DFT results

When Cr₃Mo₂B₄ (P2₁/c) is calculated with DFT (r2SCAN), the n(Mo 4d) per atom summed over filled states is 5.1, the E_F-referenced center of mass of the occupied Mo 4d partial DOS is -3.78 eV, the n(Cr 3d) per atom summed over filled states is 5.1, the E_F-referenced center of mass of the occupied Cr 3d partial DOS is -2.87 eV, the n(B 2p) per atom summed over filled states is 2.5 and the E_F-referenced center of mass of the occupied B 2p partial DOS is -4.71 eV. When Mn4NiAuN2 (P-6m2) is calculated with DFT (r2SCAN), the worst-axis ρ_0λ is 42.7 ×10⁻¹⁶ Ω m². We ran DFT (r2SCAN) on Ag3Zn2Ga2 (C2/m) and found that its volume per atom is 16.3 A^3/atom. We ran r2SCAN+rVV10 on ThRb₃Cl₇ (Cm) and found that its energy separation between the two highest valence bands is 0.24 eV. When InAg₁₆Sr₂ (R3m) is calculated with DFT (r2SCAN), the Drude plasma energy ħΩ_p is 4.95 eV, the RMS Fermi velocity is 7.43 ×10⁵ m/s, the ρ_0λ product is 16.0 ×10⁻¹⁶ Ω m², the minimum unscreened plasma frequency is 4.62 eV, the largest principal plasma frequency is 5.54 eV and the ρλ product along the best axis is 13.8 ×10⁻¹⁶ Ω m². When Al₅Ag₆Mg (Cmmm) is calculated with DFT (r2SCAN), the Ag-4d N(E_F) per eV per Ag atom is 0.060 and the Al-3p N(E_F) per eV per Al atom is 0.29. When the 121Sb Mössbauer effect in Pd₅Sb (C2/m) is calculated with DFT (r2SCAN), the δ_IS (Sb, rel. to InSb) is 1.49 mm/s, the quadrupolar coupling constant at the Sb nucleus is 1.77 mm/s, the V_zz at the Sb nucleus is -4.04 ×10²¹ V/m² and the (V_xx − V_yy)/V_zz at the Sb site is 0.26. When rutile FeF2 (P42/mnm) is calculated with r2SCAN+U, the calculated E_gap is 2.93 eV.